First-principles data

At the DFT (LDA) level, Nb$_{5}$Pd$_{4}$Au (110) [P4/mmm, tetragonal] (film 7.9 angstroms in thickness) (remark: doubtful: it includes the strain energy of another functional's geometry) shows a surface energy of 2.63 J m-2.

At the DFT-r2SCAN level, the (010) surface of Hg2Zn2STe3 [Cm] (8.7 Å film) shows a surface energy of 0.17 J m-2.

According to DFT-r2SCAN, the (010) surface of SrGaTaO5 [C2/c] (9.2 Å film) has a surface energy of 2.36 J m-2.

At the DFT-PBEsol level, the (001) surface of BaMoO4 [P21/m] (22.4 Å film) shows a surface energy of 0.28 J m-2.

According to DFT-HSE06, Ta$_{3}$MoAs$_{3}$P (010) [Cm, monoclinic] (film 8.4 angstroms in thickness) (remark: doubtful: it includes the strain energy of another functional's geometry) has a surface energy of 2.55 J m-2.

According to DFT-PBEsol, RuGa$_{2}$ (001) [Fddd, orthorhombic] (film 8.7 angstroms in thickness) has a surface energy of 1.90 J m-2.

According to DFT (LDA), Ni$_{3}$Cu$_{2}$Ga (100) [Cmmm, orthorhombic] (film 3.7 angstroms in thickness) (remark: doubtful: it includes the strain energy of another functional's geometry) has a surface energy of 2.55 J m-2.

At the SOGGA level, AgCuAl (010) [P2$_{1}$/m, monoclinic] (film 11.0 angstroms in thickness) (remark: doubtful: it includes the strain energy of another functional's geometry) shows a surface energy of 1.27 J m-2.

According to DFT-PBEsol, Ga$_{3}$Al$_{2}$SbN$_{3}$As$_{3}$ (10-10) [P31m, trigonal] (film 5.1 angstroms in thickness) has a surface energy of 0.41 J m-2.

According to DFT-r2SCAN, HgGe$_{2}$S$_{2}$ (11-20) [R-3m, rhombohedral] (film 3.6 angstroms in thickness) has a surface energy of 0.32 J m-2.

According to DFT-PBEsol, a (001) slab of Pu (plutonium) [Fddd, orthorhombic] (film 10.5 angstroms in thickness) has a surface energy of 2.76 J m-2.

According to DFT-HSE06, Ti$_{2}$NbAl$_{9}$ (001) [Immm, orthorhombic] (film 11.5 angstroms in thickness) (remark: doubtful: it includes the strain energy of another functional's geometry) has a surface energy of 2.01 J m-2.

At the DFT (LDA) level, Rh$_{3}$Ni (111) [Pm-3m, cubic] (film 10.7 angstroms in thickness) (remark: doubtful: it includes the strain energy of another functional's geometry) shows a surface energy of 2.48 J m-2.

According to MACE-MPA-0 (machine-learned potential), ThCuAsO (100) [P4/nmm, tetragonal] (film 7.9 angstroms in thickness) has a surface energy of 1.13 J m-2.

According to DFT-HSE06, AgCu$_{2}$Al (100) [Pmmn, orthorhombic] (film 12.9 angstroms in thickness) (remark: doubtful: it includes the strain energy of another functional's geometry) has a surface energy of 1.20 J m-2.

At the r²SCAN+SOC level, the (10-10) surface of BaPd2Ga [P63/mmc] (11.4 Å film) shows a surface energy of 1.12 J m-2.

At the DFT-HSE06 level, LaNiO$_{3}$ (010) [C2/c, monoclinic] (film 10.9 angstroms in thickness) (remark: doubtful: it includes the strain energy of another functional's geometry) shows a surface energy of 1.06 J m-2.

At the DFT-PBEsol level, the (100) surface of TiMo3 [Cmmm] (9.4 Å film) shows a surface energy of 3.30 J m-2.

At the BEEF-vdW level, LaRh$_{4}$In$_{6}$ (100) [I-42m, tetragonal] (film 10.3 angstroms in thickness) (remark: doubtful: it includes the strain energy of another functional's geometry) shows a surface energy of 1.24 J m-2.

According to WC, SrSc$_{4}$Ni$_{5}$ (110) [P4/mmm, tetragonal] (film 6.8 angstroms in thickness) (remark: doubtful: it includes the strain energy of another functional's geometry) has a surface energy of 1.39 J m-2.

At the MACE-MPA-0 (machine-learned potential) level, Zr$_{3}$CoAl$_{3}$Sn$_{2}$ (10-10) [P-62m, hexagonal] (film 6.0 angstroms in thickness) shows a surface energy of 1.19 J m-2.

According to DFT-HSE06, InAl$_{8}$ (001) [I4/mmm, tetragonal] (film 8.0 angstroms in thickness) (remark: doubtful: it includes the strain energy of another functional's geometry) has a surface energy of 0.85 J m-2.

According to optB88-vdW, L12 TiRh$_{3}$ (111) (film 8.8 angstroms in thickness) (remark: doubtful: it includes the strain energy of another functional's geometry) has a surface energy of 2.40 J m-2.

At the DFT-PBEsol level, CoPd$_{2}$ (100) [C2/m, monoclinic] (film 4.8 angstroms in thickness) shows a surface energy of 2.10 J m-2.